Calculated properties

1. KScS₂ (space group R-3m, No. 166): r2SCAN+rVV10 modulus of rigidity (G) 36 GPa, modulus of elasticity 89 GPa
2. Bi₂CoFeO₆ (space group P1, No. 1): r2SCAN+U ΔEf -1.4 eV per atom
3. PdPtBe₂ (space group I4/mmm, No. 139): r2SCAN ΔEf -0.7 eV per atom
4. Fe3O4 (space group I41/amd), species: O2, start: crystal: r2SCAN+U (remark: the crystal is unstable) energy cost of O₂ loss 5.72 eV per molecule
5. RbK₃Pd₂C₄ (space group Pm, No. 6): r2SCAN+rVV10 theoretical direct gap Eg^dir 1.51 eV
6. Mn2O3(OH) (space group Pmn21): r2SCAN+rVV10 average volume per atom 9 Å3/atom
7. CaNi₃P₂ (space group P-3m1, No. 164): r2SCAN theoretical band-gap energy 0.0 eV
8. Ac₂ZnZrO₆ (space group C2/m, No. 12): HSE06 ΔEf -3.1 eV per atom
9. GdMgCu₂ (space group Fm-3m, No. 225): PBE ΔEf -0.2 eV per atom
10. NaBaTa₂O₆ (space group P4/mmm, No. 123): r2SCAN decomposition energy (negative if stable) 16 meV atom⁻¹, N(EF) 0.17 per eV per atom
11. Ti₂FeCu₂ (space group I4/mmm, No. 139): PBEsol ρ 7.25 g/cm3, N(EF) 0.71 per eV per atom
12. Li₂MgAu (space group F-43m, No. 216): r2SCAN average volume per atom 16 Å3/atom